First-principles data

Formula & System & Theory & Remark & Energy difference between the polarities (polarized up minus down) [J/m²] \\
\hline
short-circuited TiN(111)/Pca2_1-Hf$_{0.5}$Zr$_{0.5}$O$_{2}$(001)/TiN(111) heterostructure with each electrode terminated by its Ti plane & 8 cation planes thick, ordered alloy, rock-salt TiN strained to fit the film, abrupt single-domain model, polarization counted from cubic fluorite, with La in place of all the outermost cations and 1/2 O removed for each outermost cation at its top interface & spin-polarized r2SCAN+rVV10 on geometries relaxed without spin & not checked against measurements & -0.30 \\
short-circuited Mo(110)/HfO$_{2}$(001)/Mo(110) capacitor with a polar Pca2_1 film & 8 cation planes thick, bcc Mo strained to fit the film, abrupt single-domain model, polarization counted from cubic fluorite, with 1/2 H added for each outermost cation at its top interface & PBEsol with a finer k-mesh on r2SCAN+rVV10 geometries & not checked against measurements & -0.17 \\
short-circuited TiN(111)/Pca2_1-HfO$_{2}$(001)/TiN(111) heterostructure with each electrode terminated by its Ti plane & 8 cation planes thick, rock-salt TiN strained to fit the film, abrupt single-domain model, polarization counted from cubic fluorite, with 1/2 O removed and 1/2 N added for each outermost cation at its top interface & PBEsol with a finer k-mesh on r2SCAN+rVV10 geometries & not checked against measurements & -0.11 \\